Simulation summary

ethylenediamine-assisted hydrolysis of the Si–N bond in the silicon nitride cluster model Si(NH2)3-NH2 in aqueous solution (3 further explicit waters, etchant at 1 mol/L, associative path) was studied in PBE0-D3(BJ)/SMD//B3LYP-D4 (remark: this method missed its lab check), where its Gibbs energy of the product complex relative to the separated reactants (25 °C) equals -36.6 kJ/mol.
Within r²SCAN-D4//ωB97X-D3(BJ), the gas-phase dissociative electron attachment e⁻ + MoMeCl5 → MoMeCl4⁻ + Cl (remark: not checked against measurements) is found to have a thermochemical threshold energy at 0 K of -1.90 eV.
Within rev-vdW-DF2, CHOH* → CH* + OH* on Ni/Si-terminated NiSi(111) is found to have a C-O distance in the transition state (breaking bond) of 1.83 Å, a magnitude of the transition state's imaginary frequency (rigid slab) of 406 cm-1, a net Bader charge on the adsorbate in the transition state of -1.65 e and a zero-point correction to the forward barrier of -0.05 eV.
Pca2₁ ZrO2 with 6.25% Nd on cation sites, compensated by vacancies on 1.56% of O sites (stress-free, one quasi-random Zr30Nd2O63 cell, uniform polarization reversal with oxygen crossing the cation planes, through Pbcm) was studied in DFT (LDA) (remark: the same calculation in r2SCAN+rVV10 missed its lab check; real films switch at far lower fields), where its intrinsic coercive field from the path's steepest slope (forward) equals 15.4 MV/cm and its intrinsic coercive field from the path's steepest slope (backward) equals 14.6 MV/cm.
Within DFT-r2SCAN, an O atom (bonded to 1 In, 1 Ga and 1 Zn; 3.98 Å from the defect) at an O vacancy holding one H (charge -1; as H on metal; the missing O was bonded to 1 In, 1 Ga and 1 Zn; nearest metals Ga at 1.4 Å, In at 1.7 Å, Zn at 2.2 Å, Zn at 3.3 Å and In at 3.5 Å) in non-crystalline InGaZnO4 (remark: such values missed their lab check; a learned potential made the glass; metals trap two of the electrons, and in HSE06 such forms are almost never as stable as charge +1) is found to have a quadrupole coupling C_Q of ¹⁷O of 5.76 MHz and a field-gradient asymmetry η of 0.41.
Within DFT-r2SCAN, an O atom (bonded to 1 In, 1 Ga and 1 Zn; 2.66 Å from the defect) at an O vacancy holding two H (charge +2; as one H on metal and a hydroxyl; the missing O was bonded to 2 Ga and 1 Zn; nearest metals Ga at 1.8 Å, Ga at 1.9 Å, Zn at 2.1 Å, Ga at 2.5 Å and Ga at 3.7 Å) in amorphous mixed oxide of indium, gallium and zinc in the atomic proportions 2:1:1 (remark: not checked against measurements; a learned potential made the glass; without the cell's charged background, about 0.2 eV higher per unit of positive charge; with the core hole its sign may differ) is found to have an initial-state O 1s binding-energy shift (relative to its element's mean in the defect-free film) of 0.56 eV and an initial-state O 1s binding-energy shift (relative to the same atom without the defect) of 0.17 eV.
The 13 non-hydroxyl O atoms (those within 4 Å of the defect) at interstitial H (charge +1; as a hydroxyl; nearest metals Zn at 2.4 Å, Zn at 2.4 Å, Zn at 2.5 Å, Zn at 2.9 Å and Zn at 2.9 Å) in amorphous indium-zinc oxide (1:3 In:Zn) was studied in DFT-r2SCAN (remark: not checked against measurements; a learned potential made the glass; without the cell's charged background, about 0.2 eV higher per unit of positive charge), where its mean initial-state O 1s binding-energy shift (relative to the same atoms without the defect) equals 0.08 eV.
Within rev-vdW-DF2, solid Al(OtBu)3(C2H7N) (C2H7N has SMILES CNC) (molecular crystal, space group P21/c, 4 formula units per primitive cell, hypothetical packing copied from the Ga analogue, an ordered model of a disordered crystal) is found to have a density of 1.070 g/cm³ and a lattice constant along the unique axis of 12.545 Å.
The reaction Ru(tmm)(CO)3 → Ru(tmm)(CO)2* + CO* (Ru(tmm)(CO)3 = tricarbonyl(trimethylenemethane)ruthenium) at a full inhibitor layer of ethanol (bound by EtOH → C2H5O* + ½ H2; 5.7 per nm²), less one molecule per cell, on bare Ru(0001) surface (1.57 nm² cell, gas at 10 Pa) was studied in transition-state theory on optB88-vdW//r²SCAN+rVV10 (remark: not checked against measurements; from a constrained structure, not a true saddle; the inhibitors move aside, over an unknown barrier; the rate leaves out the wait in a deeper state, so may be far too fast; the top may be a constrained point on the way into the layer; with estimated vibrations), where its log10 of the rate constant of the reaction from the adsorbed state in s⁻¹ (250 °C) equals 6.1.
Heusler Pd2ZrAl (r2SCAN structure) was studied in PBEsol + Boltzmann transport with a constant mean free path (remark: not checked against measurements; the lattice has imaginary phonons at 295 K in one or more functionals), where its transverse orbital magnetoresistance Δρ/ρ (averaged over three axes, with field times mean free path at 100 T nm) equals 1.5 %, its transverse orbital magnetoresistance Δρ/ρ (averaged over three axes, with field times mean free path at 1000 T nm) equals 43 %, its longitudinal orbital magnetoresistance Δρ/ρ (averaged over three axes, with field times mean free path at 100 T nm) equals 0.98 % and its longitudinal orbital magnetoresistance Δρ/ρ (averaged over three axes, with field times mean free path at 1000 T nm) equals 15 %.
Within DFT-r2SCAN, an O atom (bonded to 2 Ga; to 3 Ga without the defect; 1.92 Å from the defect) at interstitial H (charge +1; as a hydroxyl; nearest metals Ga at 2.4 Å, Ga at 2.5 Å, Ga at 2.7 Å, Ga at 3.1 Å and Ga at 3.3 Å) in non-crystalline Ga2O3 (remark: such values missed their lab check; a learned potential made the glass; includes a lasting rearrangement of the glass) is found to have a quadrupole coupling C_Q of ¹⁷O of 5.51 MHz and a field-gradient asymmetry η of 0.55.
Hf(NO3)4 adsorbed on a full inhibitor layer of butanethiol (bound by BuSH → C4H9S* + ½ H2; 6.1 per nm²) on bare Cu(111) surface (1.48 nm² cell) was studied in transition-state theory on rev-vdW-DF2//r²SCAN+rVV10 (remark: not checked against measurements; with estimated vibrations), where its Arrhenius activation energy of molecular desorption (250 °C) equals 0.56 eV, its log10 of the rate constant of molecular desorption in s⁻¹ (150 °C) equals 11.0 and its log10 of the rate constant of molecular desorption in s⁻¹ (250 °C) equals 12.3.
Within DFT-HSE06, HfO2:Si in the polar orthorhombic phase at 12.5% cation substitution, the dopants filling adjacent (100) cation planes in turn (stress-free, Hf28Si4O64 cell, single domain, axis 1 the long one and 3 along the polarization as counted from fluorite) (remark: not checked against measurements) is found to have an elastic constant C44 of 94 GPa, an elastic constant C55 of 67 GPa and an elastic constant C66 of 116 GPa.
the reaction C2H6* → 2 CH3* on Si-terminated MnP-type RhSi(011) (axes b < a < c) was studied in harmonic transition-state theory on optB88-vdW//rev-vdW-DF2 (remark: the same calculation in rev-vdW-DF2 missed its lab check on barriers), where its log10 of the forward rate constant in s⁻¹ (200 °C) equals -10.3, its log10 of the forward rate constant in s⁻¹ (300 °C) equals -6.2, its log10 of the forward rate constant in s⁻¹ (400 °C) equals -3.3, its log10 of the backward rate constant in s⁻¹ (300 °C, per site at unit coverages) equals -13.2 and its log10 of the reaction probability per collision from the gas (300 °C) equals -17.5.
An O atom (neighbours Zn at 1.98 Å (which has 4 O), Zn at 2.00 Å (4 O), In at 2.17 Å (6 O), In at 2.22 Å (6 O); 4.87 Å from the defect) at interstitial H (charge 0; as H on metal; nearest metals Zn at 1.7 Å, Zn at 2.0 Å, Ga at 2.6 Å, Ga at 3.3 Å and In at 3.3 Å) in amorphous In-Ga-Zn oxide (In:Ga:Zn = 1:1:2) was studied in HSE06 on r²SCAN geometries (remark: a learned potential made the glass; the structure isn't a minimum in HSE06; this form is never the stable one in HSE06), where its net s spin on the atom (in its PAW sphere) equals 0.001 electrons and its net p spin on the atom (in its PAW sphere) equals 0.045 electrons.
an m-ZrO2 (111) slab in vacuum (P21/c, 5 cation layers) (with 3 NH3 taken up on each face per 49 Å² cell) was studied in r²SCAN+rVV10 (remark: not checked against measurements), where its surface energy (mean of both faces, relative to the crystal and free NH3 at 0 K) equals 0.5 J/m2, its energy relative to the bulk monoclinic (P21/c) phase and free NH3 at 0 K equals 141.9 meV per cation and its energy change from the bare film (per NH3 taken up, negative if favorable) equals -1.135 eV.
Within DFT (LDA), perovskite CaTiO3 with 1 La for Ca and 1 N for O in 8 formula units (lowest arrangement found, stress-free, space group P1, pseudocubic axes a ≤ b ≤ c) (remark: not checked against measurements; functionals disagree on how polar it is; the cell is polar, so this may be a frozen ferroelectric's response; includes local shifts around the defects) is found to have an ionic polarization from formal charges of 2.5 μC/cm².
Al on Dy's site in Dy2O3 [Ia-3] (on the 8a site with 6 O neighbours at a mean 2.28 Å) was studied in DFT-HSE06 (remark: a charge may not be stable; the carriers may be the host's own; the host's gap may be too narrow; 4f levels left out), where its transition level above valence band (+4/+3) equals 0.21 eV, its transition level below conduction band (+4/+3) equals 5.26 eV, its transition level above valence band (+3/+2) equals 0.28 eV and its transition level below conduction band (+3/+2) equals 5.20 eV.
the reaction Mo(N(CH3)2)N* + H* → MoN* + HN(CH3)2* on Mo/N-terminated β-Mo2N(001) was studied in r²SCAN+rVV10//rev-vdW-DF2 (remark: the same calculation in rev-vdW-DF2 missed its lab check; the saddle is only one stage's, and another may be higher; DFT didn't follow the whole path), where its activation barrier from the separately adsorbed reactants equals 1.78 eV.
Within HSE06+D3(BJ)//r²SCAN+rVV10, a 2-atom Ir cluster on Si(100)-(2×1), with one Cl on each dimer atom (lowest form found, including any reaction with the surface) (remark: the same calculation in r2SCAN+rVV10 missed its lab check; may include a change of the surface itself; an atom lies within the surface; it reacts with the surface, and a lower structure may well be missing; the program warned about an electronic state) is found to have a binding energy per atom against free atoms (positive if bound) of 5.91 eV.
Within DFT-HSE06, substitutional rhodium on the hafnium site in monoclinic hafnium dioxide [P21/c] (net spin 3 μB at charge +2 and 2 μB at charge +1) (remark: the same atoms are lower as another defect; the spin is unsure; the host also self-traps holes; such barriers missed their lab check, and real ones can be far lower) is found to have a classical capture barrier from the configuration-coordinate curves (hole capture at charge +1) of 0.12 eV.
Within r²SCAN+rVV10, C2H6 adsorbed on the clean Ni(111) surface (coverage 1.20 per nm², intact) (remark: this method missed its lab check) is found to have an adsorption energy (negative if bound) of -0.31 eV.
Within ωB97M-V/SMD//B3LYP-D4, Si–Ge bond oxidation in SiH(OH)2-GeH3 (SiGe cluster model) by aqueous H2O2 (3 further explicit waters, etchant at 1 mol/L, multistep oxidation) (remark: this method missed its lab check; ωB97M-V's barriers for Ge and SiGe are far above those from measured etch rates) is found to have a gas-phase electronic part of the Gibbs energy barrier at 25 °C of -16.6 kJ/mol, a continuum solvation part of the Gibbs energy barrier at 25 °C of 51.9 kJ/mol, a zero-point part of the Gibbs energy barrier at 25 °C of 4.0 kJ/mol, a thermal enthalpy part of the Gibbs energy barrier at 25 °C of -3.4 kJ/mol and an entropic (-TΔS) part of the Gibbs energy barrier at 25 °C of 59.1 kJ/mol.
Within optB88-vdW//r²SCAN+rVV10, the reaction Ru(PhEt)(Et-chd) → Ru(PhEt)* + Et-chd* (Ru(PhEt)(Et-chd) = (1-ethyl-1,4-cyclohexadiene)(ethylbenzene)ruthenium) at a full inhibitor layer of trimethoxy(propyl)silane (bound by Si(nPr)(OMe)3 → SiC5H13O2* + CH3O*; 1.7 per nm²) on clean TiN(100) (1.78 nm² cell) (remark: not checked against measurements; from a constrained structure, not a true saddle; its electronic state is in doubt) is found to have a transition-state energy (relative to the separated reactants) of 3.44 eV, an activation barrier (from the adsorbed state) of 4.32 eV and a shift of the transition-state energy by the inhibitor (inhibited less uninhibited surface, each at its best site) of 3.46 eV.